First-principles data

Calculations on a neutral O vacancy in Ga4TiO8 [C2/m] with DFT-HSE06 yield a change in total supercell magnetisation on introducing a vacancy of 0.00 μB.
Calculations on ordered ZnSe₀.₂₅S₀.₇₅ [P4̄3m, No. 215] with r2SCAN+rVV10 yield an elongation of the Wulff shape of 1, a flatness of the Wulff polyhedron of 1, a surface area fraction of the dominant form on the equilibrium crystal shape of 99 %, a weighted surface energy γ̄ (Wulff shape) of 0.65 J/m2, a formation energy of a 5 nm nanoparticle of -0.823 eV per atom and an ECS sphericity of 0.907.
Calculations on the (101̄1) facet of SnNaN [P6₃mc, No. 186] with r2SCAN+rVV10 (remark: may be polar) yield a surface energy per unit area of 1.03 J/m2.
With r2SCANh, we obtain for Ta₈Rh₇AlSr₁₆O₄₈ [I4/m, No. 87] a calculated energy gap including spin-orbit interaction of 2.57 eV, a calculated density of 7.34 g/cm3 and a ΔE vs. competing phases of 2 meV per atom.
Calculations on LiBiO2 [P4/nmm] with rev-vdW-DF2 yield a calculated direct gap Eg^dir of 0.82 eV.
Calculations on Bi₇YSi₈O₂₈ [C2, No. 5] with r2SCANh yield a net spin moment of 0.00 μB/atom.
With DFT-r2SCAN, we obtain for the (010) facet of V₄NaO₈ [Cm, No. 8] an adsorption energy of H₂O at a cation site of -0.82 eV, an adsorption energy of NH₃ at a cation site of -0.79 eV and a relative energy of adsorption ΔEad(H₂O) − ΔEad(NH₃) at a surface metal or metalloid ion of -0.03 eV.
Calculations on the (101̄1) facet of Pd₃Se₂ [R32, No. 155] with r2SCAN+rVV10 yield a surface energy per unit area of 0.81 J/m2.
With DFT-r2SCAN, we obtain for Al₃Ni₂La [P6/mmm, No. 191] a specific surface energy of the easiest face in its most favourable termination of 0.82 J/m2 and a work function of the most stable termination of the lowest-energy surface of 3.34 eV.
Calculations on BeCdSe₂ [I4̄2d, No. 122] with DFT-r2SCAN yield a ΔHf of -0.82 eV per atom.
With DFT-r2SCAN, we obtain for TaReSi [Ima2] a shear modulus of 124 GPa and a modulus of elasticity of 323 GPa.
With r2SCAN+rVV10, we obtain for glaserite-type K₁.₅Na₀.₅SeO₄ [P3̄m1, No. 164] a shear modulus of 23 GPa and a modulus of elasticity of 58 GPa.